DFT results

Q: What does r2SCAN meta-GGA give for La4Ru2Ag5 (P2/m, No. 10)?
A: The average QTAIM atomic volume of La is 23.0 Å^3, the average QTAIM atomic volume of Ru is 22.6 Å^3 and the average QTAIM atomic volume of Ag is 26.3 Å^3.

Task: estimate the r2SCAN meta-GGA result for Cs2K2ZnSb2 (R-3m).
Answer: bandgap (r2SCAN, SOC not included) 1.20 eV

Task: estimate the r²SCAN+rVV10 shifted to the HSE06 gap result for C9H13CuIN9S3 (P-1, No. 2).
Answer: n(0) 1.90, high-frequency relative permittivity 3.63, n(589 nm) 2.00, zero-frequency electronic birefringence Δn(0) 0.126, refractive-index anisotropy at 589 nm 0.197 and direct absorption onset at α = 1 μm⁻¹ 2.49 eV

Task: estimate the r2SCAN meta-GGA result for Ca2Hf3S8 (C2/m, No. 12).
Answer: second-order elastic constant C11 96.2 GPa, second-order elastic constant C12 28.9 GPa, second-order elastic constant C13 43.2 GPa, second-order elastic constant C22 104 GPa, second-order elastic constant C23 47.1 GPa and second-order elastic constant C33 104 GPa